Computed values

Task: estimate the r²SCAN result for H₂Li₂Te (space group Immm, no. 71).
Answer: hole effective mass along a 0.57 m_e, effective hole mass along the crystallographic c axis 0.98 m_e and hole effective mass along b 4.5 m_e

Q: What does r²SCAN give for CuRhS₂ (space group R-3m, no. 166)?
A: The mh (∥ ab) is 1.7 m_e and the effective hole mass along the crystallographic c axis is 0.59 m_e.

Q: What does r²SCAN give for ordered CaSe₀.₂₅S₀.₇₅ (space group P2/c, no. 13)?
A: The valence-band hole effective mass at an angle of 7° to c is 0.81 m_e, the hole effective mass at 7° from the normal to the bc plane is 0.91 m_e and the hole effective mass along b is 0.92 m_e.

Q: What does r²SCAN+rVV10 give for Ag₃AlSe₃ (space group P2₁/c, no. 14)?
A: The hole effective mass along b is 0.37 m_e, the mh* (7° from a) is 0.62 m_e and the hole effective mass at 7° from the c* axis is 5.0 m_e.

Q: What does r²SCAN+rVV10 give for CaCl₅CsTl₂ (space group Immm, no. 71)?
A: The effective hole mass along the crystallographic c axis is 0.42 m_e, the hole effective mass along a is 2.6 m_e and the hole effective mass along b is 2.7 m_e.

Task: estimate the r²SCAN result for CaCuSiO₄·H₂O (space group P2₁/c, no. 14).
Answer: hole effective mass at 13° from [10−1] 14 m_e, hole effective mass at 9° from [101] 29 m_e and hole effective mass along b 38 m_e

Task: estimate the r²SCAN+rVV10 result for BiCsMn (space group P4/nmm, no. 129).
Answer: mh (∥ ab) 0.50 m_e and effective hole mass along the crystallographic c axis 38 m_e

Task: estimate the r²SCAN+U result for Ge₂MnO₆Zn (space group P2₁/c, no. 14).
Answer: hole effective mass along b 13 m_e and hole effective mass at 13° from the normal to the bc plane 18 m_e

Q: What does r²SCAN+U give for Co₃Mg₂O₈ (space group P-1, no. 2)?
A: The hole effective mass at 9° from [1−10] is 7.3 m_e, the hole effective mass at 2° from the c* axis is 9.2 m_e and the mh* along [110] is 15 m_e.

Q: What does r²SCAN give for O₈P₂TaTl (space group C2/m, no. 12)?
A: The hole effective mass at 10° from [10−1] is 2.9 m_e, the hole effective mass along b is 6.0 m_e and the hole effective mass at 12° from [101] is 8.1 m_e.

Task: estimate the r²SCAN+U result for NaO₄V₂ (space group Pmmn, no. 59).
Answer: effective hole mass along the crystallographic c axis 0.80 m_e, hole effective mass along a 2.9 m_e and hole effective mass along b 6.0 m_e

Task: estimate the r²SCAN+rVV10 result for BaGa2I4 (space group C2/m).
Answer: hole effective mass at 22° from [10−1] 0.79 m_e, hole effective mass at 22° from [101] 2.7 m_e and hole effective mass along b 3.5 m_e

Task: estimate the r²SCAN result for Ca2SF2 (space group P-3m1).
Answer: mh (∥ ab) 1.3 m_e

Task: estimate the r²SCAN+rVV10 result for C₆H₈Cl₃NO (space group P2₁/c, no. 14).
Answer: hole effective mass along a 1.4 m_e and hole effective mass along b 7.1 m_e

Q: What does r²SCAN give for CCs₃O₈V (space group Cm, no. 8)?
A: The hole effective mass at 9° from the c* axis is 16 m_e and the hole effective mass along b is 32 m_e.

Q: What does r²SCAN+rVV10 give for Cl₄PoRb₂ (space group I4/mmm, no. 139)?
A: The mh (∥ ab) is 3.6 m_e and the effective hole mass along the crystallographic c axis is 2.1 m_e.

Task: estimate the r²SCAN+rVV10 result for C₁₁H₁₂N₂O₃S (space group P-1, no. 2).
Answer: hole effective mass along a 13 m_e

Q: What does r²SCAN give for NbO₈P₂Tl (space group P2₁/c, no. 14)?
A: The mh* (2° from a) is 2.3 m_e, the hole effective mass at 2° from the c* axis is 18 m_e and the hole effective mass along b is 40 m_e.

Task: estimate the r²SCAN result for F₄Rb (space group P1, no. 1).
Answer: hole effective mass at 8° from [1−10] 8.6 m_e and hole effective mass at 24° from [110] 43 m_e

Q: What does r²SCAN give for Sr2ZrSnO6 (space group P21/c)?
A: The hole effective mass at 10° from the c* axis is 3.1 m_e, the hole effective mass along b is 3.2 m_e and the mh* (10° from a) is 3.2 m_e.

Task: estimate the r²SCAN result for AgLiSe (space group Fddd, no. 70).
Answer: hole effective mass along a 0.24 m_e, hole effective mass along b 2.6 m_e and effective hole mass along the crystallographic c axis 4.4 m_e

Task: estimate the r²SCAN+U result for Mn₃O₂₄P₆Sn₂V (space group R3, no. 146).
Answer: mh (∥ ab) 21 m_e and effective hole mass along the crystallographic c axis 6.3 m_e

Q: What does r²SCAN give for CsO₈RuV₂ (space group C2/m, no. 12)?
A: The hole effective mass along b is 2.3 m_e and the hole effective mass along a is 27 m_e.

Task: estimate the r²SCAN result for beta-MgMoO4 (space group C2/m).
Answer: hole effective mass along b 3.5 m_e, hole effective mass at 9° from the normal to the bc plane 8.6 m_e and valence-band hole effective mass at an angle of 9° to c 48 m_e

Q: What does r²SCAN+rVV10 give for AuLiTe₃Th (space group Cmcm, no. 63)?
A: The hole effective mass along a is 0.22 m_e and the effective hole mass along the crystallographic c axis is 0.98 m_e.

Task: estimate the r²SCAN result for Cr₂H₉Na₃ (space group P-3m1, no. 164).
Answer: mh (∥ ab) 29 m_e

Task: estimate the r²SCAN+rVV10 result for KNaSe₅ (space group Cm, no. 8).
Answer: hole effective mass along b 0.24 m_e, hole effective mass at 11° from the c* axis 0.47 m_e and mh* (11° from a) 1.3 m_e

Task: estimate the r²SCAN result for Ca₂MgS₃ (space group Immm, no. 71).
Answer: hole effective mass along b 0.65 m_e, effective hole mass along the crystallographic c axis 1.1 m_e and hole effective mass along a 1.2 m_e

Task: estimate the r²SCAN result for BaSn4(PO4)6 (space group R-3).
Answer: mh (∥ ab) 15 m_e

Task: estimate the r²SCAN result for KTl2PaF8 (space group I-4m2).
Answer: mh (∥ ab) 3.1 m_e

Task: estimate the r²SCAN+U result for MnGaF5 (space group C2/c).
Answer: hole effective mass along a 4.8 m_e and hole effective mass along b 9.8 m_e

Task: estimate the r²SCAN result for RbLiNd2Mo4O16 (space group C2/c).
Answer: hole effective mass at 2° from the normal to the bc plane 2.1 m_e, valence-band hole effective mass at an angle of 2° to c 7.5 m_e and hole effective mass along b 46 m_e